Compound  Case  Theory  Remark  Initial-state Sc 2p BE shift vs. pristine bulk (2-atom average, 3.2 Å from defect center, 3rd highest value of 3 site types there) [eV]  Initial-state chemical shift of the scandium 2p binding energy with respect to the defect-free host, averaged over 2 atoms 3.2 Å from the defect centre (2nd of 3 environments at that distance in descending order of value) [eV]  Initial-state Sc 2p BE shift vs. pristine bulk (one atom at 3.2 Å from the defect center, highest-valued of 3 distinct environments there) [eV]  ΔEB(Sc 2p) relative to the perfect crystal (initial state, mean of 2 atoms 3.9 Å from the defect centre) [eV]
cubic scandium oxide  magnesium–hydrogen defect pair (Mg_Sc–Hᵢ), charge 0, on the Sc site with 6 O at 2.08 to 2.16 Å  DFT-r2SCAN  such values missed their lab check, which had only other elements  0.01  0.08  0.21  -0.15